At the DFT (PBE) level, trigonal Ge3C in #156 (+4.5% shear strain between [1-100] and [0001]) shows a density of electronic states g(E) within roughly 0.2 eV on either side of the Fermi level of 0.168 states/eV per atom. At the AM05 level, hexagonal AlB2 in #191 (-4.5% biaxial strain in the (0001) plane, other dimensions held) shows a density of electronic states g(E) within roughly 0.2 eV on either side of the Fermi level of 0.123 states/eV per atom. At the DFT (PBEsol) level, tetragonal Al4CuPd in #123 shows a density of electronic states g(E) within roughly 0.2 eV on either side of the Fermi level of 0.345 states/eV per atom. At the revPBE level, hexagonal AuLuGe in #186 (+1.5% uniaxial strain along [11-20], other dimensions held) (remark: doubtful) shows a density of electronic states g(E) within roughly 0.2 eV on either side of the Fermi level of 0.152 states/eV per atom. According to DFT (PBEsol), tetragonal VCdBaO4 in #107 has a density of electronic states g(E) within roughly 0.2 eV on either side of the Fermi level of 0.394 states/eV per atom, a near-E_F spin polarization of 79.32 % and a maximum local spin moment of 0.840 μ_B. According to DFT (PBE), orthorhombic AlGaNAs in #25 has a density of electronic states g(E) within roughly 0.2 eV on either side of the Fermi level of 0.163 states/eV per atom and an average Fermi velocity of 4.743 10⁵ m/s. According to r2SCAN meta-GGA, monoclinic MoWN in #10 (+4.5% shear strain between [010] and [100]) has a density of electronic states g(E) within roughly 0.2 eV on either side of the Fermi level of 0.545 states/eV per atom, an energy relative to the unstrained structure of 7.637 meV per atom and a shear stress σ_s of 4.539 GPa. At the r2SCAN meta-GGA level, NiTe in P63/mmc (on the lattice of PdTe) shows a density of electronic states g(E) within roughly 0.2 eV on either side of the Fermi level of 0.755 states/eV per atom, an average Fermi velocity of 4.244 10⁵ m/s, a near-E_F spin polarization of -2.30 % and a maximum local spin moment of 0.160 μ_B.